Calculated properties

Calculations on a neutral Ag vacancy (site 5 of 7) in Ag14GaSn in Amm2 (32-atom cell, from the pure elements) with SG4 (remark: doubtful: it includes the strain energy of another functional's geometry) yield a defect formation energy of 1.29 eV. With DFT-PBEsol, we obtain for Re<sub>Zr</sub> (4-fold site) in Zr<sub>3</sub>GeO<sub>8</sub> in #121 (8.33% Re) (remark: doubtful: two programs disagree under PBEsol) a largest spin moment on one atom of 0.529 μB. Calculations on O<sub>i</sub> (q = 0) in Ga<sub>3</sub>PSb<sub>2</sub> in #146 (24-atom cell) with HSEsol+SOC yield a calculated widest gap near the Fermi level of 0.341 eV and a calculated gap between filled and empty levels of 0.341 eV. Calculations on Br<sub>Te</sub> (site 1 of 3) in a sheet of Pt<sub>4</sub>S<sub>2</sub>Se<sub>3</sub>Te<sub>3</sub> (1 in 6) with r2SCAN+D3(BJ) yield a lattice constant a of 3.732 Å, a lattice constant b of 6.475 Å, a height between the outermost atoms of 8.480 Å, a mean distance from the doped site to its 3 nearest neighbours of 2.724 Å and a change in area per atom of -1.606 %. Calculations on the (100) surface of Au3Ag4 in C2/m (12.3 Å film) with DFT-r2SCAN (remark: doubtful) yield a density of states within about 0.2 eV of the Fermi level of 0.250 states/eV per atom. With DFT-PBEsol, we obtain for Ni<sub>Cu</sub> in V<sub>4</sub>AuCuC<sub>2</sub> in #187 (1 in 4) a density of states within about 0.4 eV of the Fermi level of 0.660 states/eV per atom. Calculations on Br<sub>Y</sub> (q = 0) in a sheet of yttrium tribromide (32-atom cell) with DFT-r2SCAN yield a height between the outermost atoms of 3.368 Å, a mean outward shift of the defect site's first shell of neighbours of 0.053 Å and a largest shift of a host atom of 0.097 Å. Calculations on the (110) face of MoMnFeAl in #216 (6.1 Å film) with DFT-PBEsol yield a surface energy of 2.79 J/m². With DFT (LDA), we obtain for P substituting for Te (next to 1 Ag and 3 Pt) in Pt3Ag3Te8 in R-3m (1 in 16) a density of states within about 0.4 eV of the Fermi level of 0.531 states/eV per atom. Calculations on the (001) surface of rock-salt AgCl in Fm-3m (16.3 Å film) with DFT-r2SCAN yield a surface energy of 0.23 J/m². With DFT-PBEsol, we obtain for Sn3Si3CGe5 in Cm a density of states within about 0.4 eV of the Fermi level of 0.073 states/eV per atom. With PET-MAD-S 1.6+D3(BJ) (machine-learned potential), we obtain for Li<sub>i</sub> (q = 0) in CdZn<sub>2</sub>S<sub>2</sub>Te in #156 (24-atom cell, from the pure elements) a defect formation energy of -0.48 eV.